DFT results

Q: What does r2SCAN+rVV10 give for a wurtzite Al0.67Sc0.33N(0001) film sandwiched between two Pt(111) electrodes under short-circuit boundary conditions (8 cation planes thick, ordered alloy with zigzag chains of the rarer cation, fcc Pt strained to fit the film, single domain, with 1/3 O added for each outermost cation at its top interface, polarized away from the top interface) (remark: not checked against measurements; an interface reacted)?
A: The out-of-plane polarization in the film's middle as a share of the bulk's is 104 %.

Task: estimate the r2SCAN+rVV10 result for a wurtzite Al0.67Sc0.33N(0001) film sandwiched between two Mo(110) electrodes under short-circuit boundary conditions (8 cation planes thick, ordered alloy with zigzag chains of the rarer cation, bcc Mo strained to fit the film, single domain, with Y in place of all the outermost cations at its top interface, polarized away from the top interface) (remark: not checked against measurements; carriers spilled into the film in r2SCAN+rVV10, so barriers and fields reflect a pinned band edge, not the interface).
Answer: out-of-plane polarization in the film's middle as a share of the bulk's 108 %

Q: What does r2SCAN+rVV10 give for an MFM capacitor at V = 0 (film: Pca21 HfO2 (001), both electrodes: Mo (110)) (8 cation planes thick, bcc Mo strained to fit the film, abrupt single-domain model, polarization counted from cubic fluorite, with 1/2 O added for each outermost cation at its top interface, polarized toward the top interface) (remark: not checked against measurements)?
A: The out-of-plane polarization in the film's middle as a share of the bulk's is 96 %.

Task: estimate the r2SCAN+rVV10 result for wurtzite Ga0.67Sc0.33N(0001) sandwiched between short-circuited W-terminated WN(0001) electrodes (8 cation planes, zigzag-chain ordered alloy of the minority cation, NiAs-type WN clamped to the film's in-plane lattice parameter, single-domain film) (remark: not checked against measurements; an interface reacted).
Answer: out-of-plane polarization in the film's middle as a share of the bulk's 101 %